[TASK] zinc-blende BeS, +2% axial strain along [110] at fixed cross-section: theoretical minimum direct energy gap = 6.906 eV
[mTASK] CdAt2 (space group I-42d): electron effective mass = 0.39 mₑ
[LDA] Cs₂Ba₂BiSb (space group P4̄m2) (remark: doubtful): directional harmonic mean hole mass ⟨1/mh*⟩⁻¹ = 0.804 mₑ
[r²SCAN] HfO₂ (space group Pca2₁), uniaxial [100] strain of +0.5%: cell parameter a = 5.273 Å, b = 5.023 Å, length of lattice vector c = 5.055 Å, volumetric mass density = 10.44 g cm⁻³, mean nearest-neighbour (NN) spacing = 2.059 Å, minimum distance from O to its nearest neighbors = 2.031 Å [expt.: unstrained HfO2 (phase not stated): density = 10.1 g/cm³]
[PET-OMat-S (machine-learned potential)] Sn₂AsS (space group R3̄m), uniaxial [112̄0] strain of -3.6%: elastic strain energy = 6.281 meV per atom, applied uniaxial stress (σ > 0 for tension) = -2.223 GPa
[rVV10] PtSeBr₂ (space group P2₁/m): lowest zone-center optical phonon frequency (negative if imaginary) = 46.97 cm^-1
[HSE06] Ti₃Fe₂Zn (space group P4/mmm), at 7.5 gigapascals (remark: without LO-TO splitting): highest Γ-point phonon frequency = 387 cm^-1
[WC] MoCuFeAl (space group P4mm): average DOS within approximately ±0.2 eV of the Fermi level = 0.655 states/eV per atom, average Fermi velocity = 3.127 10⁵ m/s